Computed values

monoclinic ZnTi2Zr2 (C2/c) by r²SCAN -> Zr 4d partial density of states at the Fermi level per eV per Zr atom 0.88, Ti 3d partial density of states at the Fermi level per eV per Ti atom 1.08, Zn 3d partial density of states at the Fermi level per eV per Zn atom 0.020